Simulation summary

Calculations on Ca2Au4GaGe3 (P-4m2, No. 115) (+1% uniaxial strain along [001]) with DFT (r2SCAN) yield an a of 4.303 Å, a c of 11.02 Å, a volumetric mass density of 9.408 g/cm³, a mean nearest-neighbour distance of 2.701 Å, a min. Ca–1NN distance of 3.259 Å and a maximum distance from Ca to its first-shell neighbors of 3.567 Å.